At the r²SCAN+rVV10 level, monoclinic GaSr$_{2}$ in C2/m shows a stacking period per layer in the parent crystal of 8.06 Å and a shortest interlayer contact distance d$_{min}$ of 4.29 Å.
According to r²SCAN+rVV10, triclinic Zn$_{3}$Si$_{4}$O$_{12}$H$_{2}$ in P$\bar{1}$ has a stacking period per layer in the parent crystal of 9.24 Å and a shortest interlayer contact distance d$_{min}$ of 2.97 Å.
At the r²SCAN+rVV10 level, monoclinic AuPd$_{2}$F$_{6}$ in C2/m shows a stacking period per layer in the parent crystal of 3.05 Å and a shortest interlayer contact distance d$_{min}$ of 2.85 Å.
At the r²SCAN+rVV10 level, C3H3AgN2O3S in P21/c shows a stacking period per layer in the parent crystal of 3.18 Å and a shortest interlayer contact distance d$_{min}$ of 2.02 Å.
At the r²SCAN+U+rVV10 level, trigonal VGa$_{2}$Br$_{2}$Cl$_{6}$ in P$\bar{3}$ shows a stacking period per layer in the parent crystal of 10.61 Å and a shortest interlayer contact distance d$_{min}$ of 3.87 Å.
At the r²SCAN+rVV10 level, orthorhombic PdNbTe$_{5}$ in Pnma shows a stacking period per layer in the parent crystal of 6.58 Å and a shortest interlayer contact distance d$_{min}$ of 3.78 Å.
At the r²SCAN+rVV10 level, orthorhombic IrSr$_{3}$ in Cmcm shows a stacking period per layer in the parent crystal of 6.85 Å and a shortest interlayer contact distance d$_{min}$ of 4.32 Å.
At the r²SCAN+rVV10 level, monoclinic aluminium thiophosphate in P2$_{1}$/c shows a stacking period per layer in the parent crystal of 6.01 Å and a shortest interlayer contact distance d$_{min}$ of 3.50 Å.
According to r²SCAN+rVV10, orthorhombic CuAsS$_{2}$ in Pnma has a stacking period per layer in the parent crystal of 7.15 Å and a shortest interlayer contact distance d$_{min}$ of 3.09 Å.
According to r²SCAN+rVV10, orthorhombic Ni$_{2}$TaTe$_{2}$ in Pnma has a stacking period per layer in the parent crystal of 8.66 Å and a shortest interlayer contact distance d$_{min}$ of 3.91 Å.
At the r²SCAN+rVV10 level, trigonal Nb$_{3}$SeICl$_{6}$ in P3m1 shows a stacking period per layer in the parent crystal of 6.34 Å and a shortest interlayer contact distance d$_{min}$ of 3.50 Å.
At the r²SCAN+rVV10 level, triclinic C$_{9}$H$_{4}$ClErN$_{2}$O$_{8}$ in P$\bar{1}$ shows a stacking period per layer in the parent crystal of 10.15 Å and a shortest interlayer contact distance d$_{min}$ of 2.10 Å.
According to r²SCAN+rVV10, SrLaPt in Pmmn has a stacking period per layer in the parent crystal of 8.60 Å and a shortest interlayer contact distance d$_{min}$ of 4.24 Å.
At the r²SCAN+rVV10 level, CuGeS3 in P21/m shows a stacking period per layer in the parent crystal of 4.61 Å and a shortest interlayer contact distance d$_{min}$ of 3.07 Å.
At the r²SCAN+rVV10 level, UH2Cl2 in R-3m shows a stacking period per layer in the parent crystal of 6.98 Å and a shortest interlayer contact distance d$_{min}$ of 3.63 Å.
At the r²SCAN+rVV10 level, triclinic NbSe$_{2}$Cl$_{2}$ in P$\bar{1}$ shows a stacking period per layer in the parent crystal of 6.55 Å and a shortest interlayer contact distance d$_{min}$ of 3.48 Å.